## NbIn4S2 in P-3m1
r2SCAN+rVV10 results
G-modulus: 14 GPa
tensile modulus: 38 GPa